Crystal & Method & Minimum Ni-Ni distance [Å] & Closest Ni-Si approach [Å] & Minimum Si-Si distance [Å] \\
\hline
Σ15 (5-12)[11-2] symmetric tilt grain boundary in fluorite NiSi2 & r2SCAN meta-GGA & 2.44 & 2.20 & 2.37 \\